Simulation summary

Crystal  Symmetry  Case  Method  Result
Sr2ZrSnO6  I4/m  -1.6% biaxial strain in the (100) plane  HSE06@PBE  theoretical direct band gap 6.236 eV
FeCoB2  I-4m2, #119  -  PBEsol  unit cell dimension a 2.909 Å; c lattice constant 14.56 Å; density ρ 7.354 g/cm^3; mean nearest-neighbour distance 1.941 Å
InBAsSb  R3m  at 1 GPa  RPBE  mean atomic volume 22.6 Å³/atom
WReS2Te2  P-6m2  at 1 GPa  LDA (VWN)  DOS near EF (about ±0.2 eV) 0.346 states/eV per atom